Cs$_2$NiBr$_5$ (space group #107), (1 0 0) surface, 11.3 Å thin film by GGA-PBEsol -> surface energy 0.12 J/m²
Y$_2$RuCo, (110) film, approximately 7 Å thick by LDA -> magnetic moment 0.19 μB per atom
VCrMnGe (space group #216) by r²SCAN (remark: doubtful) -> lattice constant a 5.826 Å, density 7.741 g/cm³, mean distance to the nearest neighbour 2.523 Å, shortest distance between two atoms 2.523 Å
V-phase Sc$_2$AlSi$_2$, Tl$_\text{Al}$ center, on 1 of 6 sublattice sites by r²SCAN -> density of states within about 0.4 eV of the Fermi level 0.360 states/eV per atom
SiC (space group R3m), sheet, 2 layers by HISS -> electron effective mass 0.45 electron masses
ThPtIn (space group P-62m) by GGA-PBEsol -> formation energy -0.97 eV per atom
Cs$_2$AuMnBr$_6$ (space group #139), (1 0 0) surface, 7.7 Å thin film by PBEsol+DMFT -> largest lasting moment of a d shell in the paramagnet 4.263 μB, largest instantaneous moment of a d shell 4.346 μB
Sn$_5$Ge$_7$ (space group #143), In$_\text{Ge}$ center (next to 4 Sn), on 1 of 21 sublattice sites by LDA (remark: doubtful: it includes the strain energy of another functional's geometry) -> substitution energy 0.49 eV